Calculated properties

We ran SevenNet-0 (machine-learned potential) on the point defect Ti_{Ge}^{0} (site 3 of 3) in monoclinic ordered TiGe0.75Si1.25 (C2) (36 atoms per supercell, pure elements as reference) and found that its E_f is -0.5 eV.
We ran HSE06+D3(BJ)-ATM on rhombohedral SnZn2SiO6 (R3) and found that its calculated largest eigenvalue gap in the neighborhood of the Fermi level is 4.314 eV and its calculated E_gap (HOMO-LUMO) is 4.314 eV.
We ran LDA on the rhombohedral Pb5Sb(10-10) surface (R32) (3.4 Å thick film) (remark: doubtful) and found that its D(E) averaged from about 0.2 eV below to about 0.2 eV above EF is 0.504 states/eV per atom.
We ran GGA-PBE on the rhombohedral PtPdF6(11-20) surface (R-3) (7.9 Å thick film) and found that its nearest-neighbor distance averaged over all atoms is 1.961 Å, its geometric slab thickness excluding atomic radii is 7.693 Å and its shortest interatomic contact is 1.870 Å.
When B substituting for C (next to 6 Nb) in HfNbAlC (P-3m1) (1 in 8) is calculated with GGA-PBE, the D(E) averaged from about 0.4 eV below to about 0.4 eV above EF is 0.353 states/eV per atom.
We ran rev-vdW-DF2 on the point defect V_{Mo}^{0} (site 2 of 2) in hexagonal ordered W0.25Mo0.75Te2 (P-6m2) (36-site supercell) (remark: doubtful) and found that its total spin moment ms of the cell is 0.485 Bohr magnetons and its maximum local spin moment is 0.107 Bohr magnetons.
We ran HSE06@PBE on the monoclinic GaInPAs(010) surface (Cm) (6.2 Å thick film) and found that its calculated Eg^dir is 1.416 eV.
When a neutral Mo-on-W antisite (site 2 of 2) in WMoTe2SSe (P1) (24-atom cell) is calculated with r²SCAN+D3(BJ), the mean radial displacement of the defect's first coordination shell (positive outward) is 0.001 Å and the maximum atomic displacement in the host lattice is 0.010 Å.
When In3GaSb4 (P-43m) is calculated with GGA-PBEsol, the energy of mixing ΔE_mix (reference states: InSb and GaSb, both in space group F-43m) is 9.203 meV/atom.
We ran GGA-PBE on Fe substituting for Co in CoTe (P63/mmc) (6.25% Fe) (remark: doubtful: the average over energy may be far from the value at the Fermi level itself, and can even change the other way) and found that its D(E) averaged from about 0.4 eV below to about 0.4 eV above EF is 0.859 states/eV per atom.
We ran GGA-PBE on a (001) film of In (about 12 Å thick, with Sc for the outermost In) and found that its calculated bandgap energy is 0.0 eV.
When the rhombohedral AlInCdO4(11-20) surface (R3m) (5.0 Å thick film) is calculated with HSE, the ionization energy is 6.5 eV.
When rhombohedral GaAl3Sb3As (R3m) is calculated with PET-OMAD-S (machine-learned potential), the incompressibility is 54 GPa.
When the monoclinic ordered Hf0.5Zr0.5Si(100) surface (P2_1/c) (12.2 Å thick film) is calculated with GGA-PBE (remark: doubtful: it includes the strain energy of another functional's geometry), the E_surf is 1.9 J/m^2.
When the point defect Si_{Ga} in rhombohedral GaAgNBr (R3m) (sublattice concentration 1/7) is calculated with PET-OMAD-S+D3(BJ) (machine-learned potential), the substitutional energy is -0.8 eV.
We ran GGA-PBE on the trigonal ordered AlAs0.5P0.5(11-20) surface (P3m1) (5.9 Å thick film) and found that its nearest-neighbor distance averaged over all atoms is 2.378 Å, its geometric slab thickness excluding atomic radii is 4.498 Å and its shortest interatomic contact is 2.324 Å.